DFT results

crystal, space group, system, theory, result
half-Heusler CuMgSb, -, biaxially strained by -1.5% in the (001) plane, PBEsol, "density of states within about 0.2 eV of the Fermi level 0.142 states/eV per atom; energy relative to the unstrained cell 3.439 meV/atom; mean in-plane stress, positive in tension -1.922 GPa"
Zn3Cd2Se5, I-4m2, -, PET-OMat-S+D3(BJ) (machine-learned potential), formation energy -0.60 eV per atom
cadmium germanium nitride (CdGeN2), I-42d, -, MACE-MPA-0 (machine-learned potential), bulk modulus 145 GPa
Ag5Pd3Al, Imm2, +2.4% biaxial strain in the (010) plane, EAM (force field), volume 16.5 Å³ per atom
copper(I) vanadate (Cu3VO4), I-42m, -, PBEsol, formation energy -1.24 eV per atom
SnTi3, Pm-3m, "(001) biaxial strain, ε∥ = +1.6%, ε⊥ = 0", HSE06, computed band gap 0.00 eV
Ni3Ta2, P4/nmm, "(001) biaxial strain, ε∥ = +1%, ε⊥ = 0", r2SCAN, "density of states within about 0.2 eV of the Fermi level 0.445 states/eV per atom; energy relative to the unstrained cell 4.059 meV/atom; mean in-plane stress, positive in tension 4.941 GPa"
Zr3CdSe, Cmcm, -, PBEsol, formation energy -0.53 eV per atom